{"compound": "ThSi2-type YSi₂", "space_group": "I4₁/amd, #141", "method": "MVS", "density of states N(E) averaged over approximately EF ± 0.2 eV [states/eV per atom]": 0.391}
{"compound": "V₃Ru", "space_group": "Immm, #71", "method": "MS0", "density of states N(E) averaged over approximately EF ± 0.2 eV [states/eV per atom]": 0.604, "avg. Fermi velocity vF [10⁵ m/s]": 4.547}
{"compound": "Ta₃NbN₄", "space_group": "P-6m2, #187", "method": "rev-vdW-DF2", "density of states N(E) averaged over approximately EF ± 0.2 eV [states/eV per atom]": 0.051}
{"compound": "CaLaPdZn₂", "space_group": "Imm2, #44", "system": "+2.4% biaxial strain in (100), no Poisson relaxation", "method": "r2SCAN meta-GGA", "density of states N(E) averaged over approximately EF ± 0.2 eV [states/eV per atom]": 0.675, "energy relative to the unstrained structure [meV/atom]": 9.856, "mean in-plane stress (negative in compression) [GPa]": 2.704}
{"compound": "SnVS₃Se", "space_group": "P3m1, #156", "system": "using the SnTaS₃Se cell parameters", "method": "rVV10", "density of states N(E) averaged over approximately EF ± 0.2 eV [states/eV per atom]": 0.586, "near-EF spin polarization [%]": 77.37, "maximum local spin moment [Bohr magnetons]": 1.208}
{"compound": "Co₄PtNi", "space_group": "P6/mmm, #191", "method": "r2SCAN+SOC", "density of states N(E) averaged over approximately EF ± 0.2 eV [states/eV per atom]": 0.740, "maximum local spin moment [Bohr magnetons]": 2.045, "largest magnitude of the atomic orbital moment μL [Bohr magnetons]": 0.081}
{"compound": "Ti₂MoNi", "space_group": "P4/mmm, #123", "method": "HSE06 hybrid DFT", "density of states N(E) averaged over approximately EF ± 0.2 eV [states/eV per atom]": 0.575}
{"compound": "MgVRh₂", "space_group": "P4/mmm, #123", "method": "TM", "density of states N(E) averaged over approximately EF ± 0.2 eV [states/eV per atom]": 1.030, "avg. Fermi velocity vF [10⁵ m/s]": 3.113}
{"compound": "NbW", "space_group": "Fd-3m, #227", "system": "-3% strain along the [001] axis, no transverse cell relaxation", "method": "r2SCAN meta-GGA", "density of states N(E) averaged over approximately EF ± 0.2 eV [states/eV per atom]": 0.597, "avg. Fermi velocity vF [10⁵ m/s]": 7.775, "energy relative to the unstrained structure [meV/atom]": 20.16, "uniaxial tensile stress (negative in compression) [GPa]": -13.36}
{"compound": "SnSi3", "space_group": "Pmma", "system": "-2% uniaxial strain along [001]", "method": "DFT (PBEsol)", "density of states N(E) averaged over approximately EF ± 0.2 eV [states/eV per atom]": 0.133, "energy relative to the unstrained structure [meV/atom]": 2.169, "uniaxial tensile stress (negative in compression) [GPa]": -1.448}
{"compound": "Mn₂Fe₃", "space_group": "Fmmm, #69", "method": "HSE06 hybrid DFT", "remark": "doubtful: it relaxed to a cell whose proportions differ from the given one's by over 8%", "density of states N(E) averaged over approximately EF ± 0.2 eV [states/eV per atom]": 0.430, "near-EF spin polarization [%]": -43.73, "maximum local spin moment [Bohr magnetons]": 4.145}
{"compound": "La₂Y₂PSbBi₂", "space_group": "P2/m, #10", "method": "r2SCAN meta-GGA", "density of states N(E) averaged over approximately EF ± 0.2 eV [states/eV per atom]": 0.110}